First-principles data

Q: What does vdW-DF-cx give for YSH (space group P6_3/mmc, hexagonal)?
A: The calculated E_g is 1.93 eV.

Q: What does r²SCAN+SOC give for Zn2AuSc (space group Fm-3m, cubic)?
A: The heat of formation is -0.51 eV atom⁻¹.

Task: estimate the MACE-MPA-0 (machine-learned potential) result for Mg4S2SeTe (space group Cm, monoclinic) (remark: without LO-TO splitting).
Answer: ω_max(Γ) 303 cm-1

Task: estimate the DFT (r2SCAN) result for Zr3Sc3Ru2Pd4 (space group I4/mmm) (+1.6% biaxial strain in the (110) plane).
Answer: lattice constant a 4.611 Å, cell parameter along the c axis 20.42 Å, density ρ 7.930 g/cm^3, nearest-neighbor distance averaged over all atoms 2.845 Å, minimum first-shell distance around Sc 2.829 Å and maximum distance from Sc to its first-shell neighbors 3.465 Å

Task: estimate the PET-OMAD-S (machine-learned potential) result for Lu4S2TeSeH4 (space group C2/m, monoclinic).
Answer: bulk modulus K 83 GPa

Task: estimate the DFT (r2SCAN) result for Au4SrP2 (space group R-3m, rhombohedral).
Answer: density ρ 11.10 g/cm^3, nearest-neighbor distance averaged over all atoms 2.636 Å, lattice constant a 4.453 Å, cell parameter along the c axis 24.50 Å and mean distance between the Au site and its first-shell neighbors 2.854 Å

Task: estimate the AM05 result for Al2Fe2YC (space group P4/mmm, tetragonal).
Answer: calculated E_g 0.00 eV

Q: What does DFT (PBEsol) give for AlGaBaSe4 (space group P4/nbm, tetragonal) (-0.75% biaxial strain in the (001) plane)?
A: The calculated direct band gap is 2.070 eV.

Q: What does DFT (r2SCAN) give for Al2Mg6Ba (space group P4/mmm, tetragonal)?
A: The electron-phonon resistivity at 300 K is 12.9 μΩ cm.

Task: estimate the PET-MAD-S 1.6 (machine-learned potential) result for MgGeAs2 (space group Pna2_1, orthorhombic).
Answer: V/N 24.9 Å³/atom

Task: estimate the DFT (r2SCAN) result for BiAcRb2S4 (space group P2/m, monoclinic).
Answer: V/N 31.0 Å³/atom

In the lab, MoIr (Pmma) shows a band gap of 0 eV (a metal, no gap).
Task: estimate the DFT (r2SCAN) result for MoIr (space group Cmmm).
Answer: calculated E_g 0.00 eV